| Compound | Space group | Functional | Remark | Result |
|---|---|---|---|---|
| Hf2RhAs | P2_1/m | DFT-r2SCAN | - | electric field gradient Vzz at Rh 7.23 ×10²¹ V/m²; Rh-site field-gradient asymmetry parameter 0.69; electric field gradient Vzz at As 2.33 ×10²¹ V/m²; As-site field-gradient asymmetry parameter 0.33; absolute value of eQV_zz/h at the arsenic nucleus 17.5 MHz; highest As NQR frequency 8.93 MHz |
| C22H20CdN6O10 | P-1 | r²SCAN+rVV10 | - | electric field gradient Vzz at Cd -13.3 ×10²¹ V/m²; Cd-site field-gradient asymmetry parameter 0.64 |
| Sr2MnPd3As4 | P-4m2 | DFT-r2SCAN | metallic, and in good metals electrons carry most of the heat | ratio of bulk to shear moduli (K/G) 2.66; longitudinal sound velocity 4.31 km s⁻¹; S-wave velocity VS 2.15 km s⁻¹; vm 2.42 km s⁻¹; T_Debye 264 K; κL,min 0.65 W/mK |
| Sr2Cu4Sn3Ge | P-4m2 | DFT-r2SCAN | - | mean net atomic charge of Sr from Bader analysis 1.38 e; mean net atomic charge of Cu from Bader analysis -0.37 e; mean net atomic charge of Sn from Bader analysis -0.29 e; mean net atomic charge of Ge from Bader analysis -0.42 e |
| Ni2RhB | Cmcm | DFT-r2SCAN | - | theoretical band gap 0.00 eV |
| CuZn2MnSe4 | I-42m | DFT-HSE06 | - | theoretical band gap 0.00 eV |
| Li4RuTcO6 | C2 | DFT-r2SCAN | - | hole effective mass along b 22 m0; m* of holes at 12° from the normal to (001) 29 m0; mh at 12° to [100] 43 m0 |
| Pb2CoTeO6 | P-1 | r²SCAN+U shifted to the HSE06 gap | - | refractive index at 589 nm for light polarized at 27° to b 2.35; index of refraction at 589 nm for light polarized 57° from the c-axis 2.36; real part of the refractive index at 589 nm with the electric field 45° off the a axis 2.36 |